## tetragonal LaPb(001) (No. 141), film thickness 16.6 Å
hybrid DFT (HSE06) results
work function: 2.94 eV